Computed values

Within r²SCAN+D3(BJ), Te substituting for I in Bi2Se2ClI (P3m1) (1 in 4) is found to have a net spin magnetization integrated over the cell of 1 Bohr magnetons and a largest on-site spin moment of 0.321 Bohr magnetons.
a (101)-oriented tetragonal HfSi2Ti2 surface (No. 127) (9.0 Å thick) was studied in HSE, where its average DOS within approximately ±0.2 eV of the Fermi level equals 0.484 states/eV per atom.
Within r²SCAN, a (101)-oriented tetragonal AlHf5Pb2 surface (No. 140) (7.4 Å thick) is found to have an average nearest-neighbor distance of 2.871 angstrom, a distance between the top and bottom atomic planes of the slab of 6.325 angstrom and a shortest interatomic distance d_min of 2.759 angstrom.
tetragonal AlMo2W (No. 131) was studied in r²SCAN-L, where its average DOS within approximately ±0.4 eV of the Fermi level equals 0.433 states/eV per atom.
monoclinic Cd2S2Se3TeZn4 (No. 5) was studied in r²SCAN, where its mean atomic volume equals 22.0 Å3/atom.
Ca2Pt4Al3Si (P-4m2) was studied in r²SCAN, where its lattice parameter a equals 4.165 angstrom and its c-axis lattice parameter equals 10.48 angstrom.
Within GGA-PBEsol, a neutral H interstitial in orthorhombic Ca2N3Nb (No. 36) (supercell size: 36 atoms, reference: pure elements) is found to have a defect formation enthalpy ΔHf of 1.19 eV.
Within r²SCAN, Mo at the Ti position in orthorhombic perovskite CaO3Ti (doped with 25% molybdenum) is found to have a lattice parameter a of 5.479 angstrom, a cell length b of 7.666 angstrom, a c-axis lattice parameter of 5.384 angstrom, a mean dopant–neighbour distance over the 6 closest atoms of 1.969 angstrom and a per-atom volume change ΔV/V0 of 1.477 %.